Q: What does r²SCAN give for double perovskite ReSr2LiO6 (I4/m, tetragonal)?
A: The computed band gap is 2.34 eV.

Q: What does r²SCAN+U give for monoclinic Ti2KF7 (P2/m, monoclinic)?
A: The computed band gap is 1.84 eV.

Q: What does r²SCAN give for orthorhombic NbO5P (Pna2_1, orthorhombic)?
A: The computed band gap is 2.90 eV.

Task: estimate the r²SCAN+U result for monoclinic Sr2V3O9H (P2_1/m, monoclinic).
Answer: computed band gap 1.66 eV

Task: estimate the r²SCAN+U+rVV10 result for monoclinic NH4Co(HCO2)Cl2 (C2/c, monoclinic).
Answer: computed band gap 3.36 eV

Task: estimate the r²SCAN result for monoclinic YS2 (C2/m, monoclinic).
Answer: computed band gap 2.21 eV

Task: estimate the r²SCAN+rVV10 result for orthorhombic ordered HgSe0.75S0.25 (Pmn2_1, orthorhombic).
Answer: computed band gap 0.00 eV

Q: What does r²SCAN+rVV10 give for trigonal Ge3TeSe2 (P3m1, trigonal)?
A: The computed band gap is 0.53 eV.

Task: estimate the r²SCAN result for trigonal Sc2C (P-3m1, trigonal).
Answer: computed band gap 0.00 eV

Q: What does r²SCAN give for monoclinic Bi2CuSe4O12 (P2_1/c, monoclinic)?
A: The computed band gap is 1.77 eV.

Q: What does r²SCAN+rVV10 give for 3R-TaS2 (R3m, rhombohedral)?
A: The computed band gap is 0.11 eV.

Q: What does r²SCAN+U give for tetragonal CrGeSbO6 (P4_2nm, tetragonal)?
A: The computed band gap is 2.46 eV.